Calculated properties

Experiment gives unstrained SiC (alpha, wurtzite, P63mc) an electron mass of 0.6 m_e (300 K). According to GFN1-xTB (tight binding), 19H-SiC (space group P3m1) (-2.4% biaxial strain in the (0001) plane) has an electron effective mass of 0.59 m_e.

At the rev-vdW-DF2 level, NbWTe4 (space group P-6m2) (-1% uniaxial strain along [1-100]) shows a mean transverse strain of 0.283 %.